Calculated properties

wurtzite GaN (space group P63mc) | a calculation of effective masses (r2SCAN on HSE06's structure, without spin-orbit coupling) | r²SCAN mean hole effective mass mh*: 1.52 m_0 | conduction-band density of states effective mass: 0.19 m_0 | electron effective mass in the lightest direction: 0.18 m_0 | effective electron mass mn* in the direction of largest mass: 0.20 m_0 | energy separation to the next conduction band at the CBM: 2.46 eV | valence-band DOS effective mass: 2.54 m_0; vs observed: hole mass = 0.8 m_e (wurtzite, approximate), electron mass = 0.2 m_e (wurtzite, at band edge)
NaLi2Sb (space group Fm-3m) | a calculation of effective masses (r2SCAN on HSE06's structure, without spin-orbit coupling) | r²SCAN mean hole effective mass mh*: 0.42 m_0 | conduction-band density of states effective mass: 0.63 m_0 | electron effective mass in the lightest direction: 0.29 m_0 | effective electron mass mn* in the direction of largest mass: 0.29 m_0 | energy separation to the next conduction band at the CBM: 1.74 eV | valence-band DOS effective mass: 1.52 m_0
Ca3GeN3 (space group R-3) | a calculation of effective masses (r2SCAN on HSE06's structure, without spin-orbit coupling) | r²SCAN mean hole effective mass mh*: 1.46 m_0 | conduction-band density of states effective mass: 0.94 m_0 | electron effective mass in the lightest direction: 0.73 m_0 | effective electron mass mn* in the direction of largest mass: 1.47 m_0 | energy separation to the next conduction band at the CBM: 2.26 eV | valence-band DOS effective mass: 3.12 m_0
Ca2TiO4 (space group Pbam) | a calculation of effective masses (r2SCAN on HSE06's structure, without spin-orbit coupling) | r²SCAN mean hole effective mass mh*: 1.92 m_0 | conduction-band density of states effective mass: 5.91 m_0 | electron effective mass in the lightest direction: 0.93 m_0 | energy separation to the next conduction band at the CBM: 0.00 eV | valence-band DOS effective mass: 1.97 m_0 | effective hole mass mh* along the direction of smallest mass: 1.25 m_0